First-principles data

r²SCAN-L gives LaNiGe$_2$Sn [I4mm] a DOS near E$_F$ (about ±0.2 eV) of 0.280 states/eV per atom.